Simulation summary

Task: estimate the r²SCAN result for the (010) surface of FeCo2B in Pnma (9.8 Å film).
Answer: surface energy per unit area 2.9 J m-2

Task: estimate the GGA-PBEsol result for neutral antisite Hf on the Al sublattice (site 2 of 2) in orthorhombic Hf₂ZrRhAu₂Al₃ in Amm2, no. 38 (cell size N_atoms = 36).
Answer: electronic DOS in a window of about ±0.4 eV centered on the Fermi energy 0.522 states/eV per atom

Q: What does HSE12s give for Pb substituting for Tl (site 1 of 2) in NaTl2BiI6 in R3 (25% Pb)?
A: The calculated maximum bandgap in the neighbourhood of the Fermi energy is 1.534 eV, the calculated occupied-unoccupied gap is 0.977 eV, the net spin magnetization integrated over the cell is 1 Bohr magnetons and the maximum spin magnetic moment on a single atom is 0.359 Bohr magnetons.

Q: What does optB88-vdW give for a Sc substitutional on Ti (site 1 of 2) in tetragonal Ti₂TaNbC₄ in P4mm, no. 99 (1 out of 8) (remark: doubtful: it includes the strain energy of another functional's geometry)?
A: The substitution energy E_sub is 0.4 eV.

Task: estimate the rVV10 result for a sheet of rhombohedral SnAsTe₃ in R3m, no. 160 (2 layers thick).
Answer: E_vac − EF 5.1 eV

Q: What does LDA give for monoclinic SrGe₂I₅Br in Cm, no. 8?
A: The average electron effective mass is 0.52 m_0.

Q: What does r²SCAN+D4 give for a neutral N vacancy (next to 3 Al and 1 In) in orthorhombic InAl₄N₅ in Imm2, no. 44 (50-atom supercell, referenced to the pure elements) (remark: doubtful: it includes the strain energy of another functional's geometry)?
A: The energy of formation is 5.0 eV.

Q: What does GGA-PBEsol give for a neutral Cu-on-Ti antisite in Cu2Ti3CrS8 in R-3m (28-atom cell) (remark: not the ground state; doubtful)?
A: The spin polarisation in the vicinity of the Fermi level is 8.80 % and the net spin magnetization integrated over the cell is 4.827 Bohr magnetons.

Q: What does GGA-PBEsol give for a Ta substitutional on Zr (site 2 of 5) in trigonal Hf₃Zr₅N₈ in P3m1, no. 156 (20% Ta doping)?
A: The electronic DOS in a window of about ±0.4 eV centered on the Fermi energy is 0.268 states/eV per atom.

Task: estimate the r²SCAN-L result for Pt substituting for Ir (11-fold site) in Mg2Ta2Ir3 in R-3m (1 in 12).
Answer: electronic DOS in a window of about ±0.4 eV centered on the Fermi energy 0.378 states/eV per atom

Task: estimate the r²SCAN+D3(BJ) result for Sn3Ge2S2Se8 in P-3m1.
Answer: electronic DOS in a window of about ±0.4 eV centered on the Fermi energy 0.195 states/eV per atom

Q: What does HSE give for a (110)-oriented tetragonal SrLa₂Ag surface in P4mm, no. 99 (slab thickness = 5.3 Å) (remark: doubtful: it includes the strain energy of another functional's geometry)?
A: The surface energy per unit area is 0.5 J m-2.